DFT results

We ran HSE on CuI (P3m1) and found that its calculated bandgap is 2.8 eV. In experiments on CuI (γ, F-43m), the band gap is 3.1 eV (direct).
When a (11-20) slab of Pb3SSe2 (No. 164) (6.5 Å film) is calculated with r²SCAN (remark: doubtful: so small a gap may close between the k-points), the calculated bandgap is 0.0 eV.
When a film, in (11-20) orientation, of LiSn2As2 (lithium tin arsenide) (about 8 Å thick, with Zn for the outermost Sn) is calculated with HSE03 (remark: doubtful: the step to a band edge, which was taken from another method's bands, may not hold here), the calculated bandgap is 0.5 eV.
When Ga2Al2PAs2Sb (No. 8) is calculated with rev-vdW-DF2, the calculated bandgap is 0.5 eV.